Calculated properties

Task: estimate the MGGAC result for Cr3C in Pnma.
Answer: density of states N(E) averaged over approximately E_F ± 0.4 eV 0.763 states/eV per atom

Q: What does HSE06 give for Pt_Mg (6-fold site) in tetragonal Mg2TiO4 (1 in 8)?
A: The calculated largest E_g near the Fermi energy is 2.707 eV and the calculated energy of the lowest unoccupied state relative to the highest occupied state is 2.707 eV.

Q: What does PET-MAD-S 1.6 (machine-learned potential) give for V_Sn⁰ (site 1 of 3) in ordered Sn0.25Si0.75 in P3m1 (36-atom cell, Si-rich)?
A: The ΔE_f is 3.37 eV.

Q: What does r²SCAN give for MgRhSi2 in Cmcm?
A: The lattice parameter a is 3.733 Å, the cell parameter along the b axis is 8.941 Å, the unit cell dimension c is 7.236 Å, the mass per unit volume is 5.044 g/cm^3, the ⟨d_NN⟩ is 2.485 Å and the closest atom–atom distance is 2.468 Å.